First-principles data

According to r2SCAN+rVV10, Pa₃Rb₅Te₈ [R3̄m] has a mean Bader basin volume (Rb) of 29.6 Å³, a mean Bader basin volume (Pa) of 24.9 Å³ and a mean Bader basin volume (Te) of 52.1 Å³.

According to r2SCAN+rVV10, PbTl₃Rb₃Cl₈ [R3̄m] has a field gradient Vzz (Pb) of -0.33 ×10²¹ V/m² and a field gradient's asymmetry (Pb) of 0.00.

According to r2SCAN, Mg5Ag4Al4 [I4/m] has a volume of 19 Å³/atom.

At the HSE06 level, PuCuCl₆ [C2/m] shows a computed band gap of 2.5 eV.